{"compound": "CoPt2Rh", "space_group": "Cmmm", "method": "r2SCAN", "imaginary part of the interband dielectric function at 3 eV": 13, "imaginary part of the interband dielectric function at 5 eV": 5.5}
{"compound": "Ca3Ga3PdSi2", "space_group": "P-62m", "method": "r2SCAN", "11 component of the elastic stiffness tensor in Voigt notation [GPa]": 118, "12 component of the elastic stiffness tensor in Voigt notation [GPa]": 39.9, "13 component of the elastic stiffness tensor in Voigt notation [GPa]": 44.3, "33 component of the elastic stiffness tensor in Voigt notation [GPa]": 145, "44 component of the elastic stiffness tensor in Voigt notation [GPa]": 63.6}
{"compound": "CeGa2Zn2", "space_group": "I4/mmm", "method": "r2SCAN", "worst-axis resistivity scaling figure of merit ρ0 × λ [×10⁻¹⁶ Ω m²]": 17.5}
{"compound": "Bi5O2S5", "space_group": "C2/m", "method": "r2SCAN", "cell volume per atom [A^3/atom]": 23.0}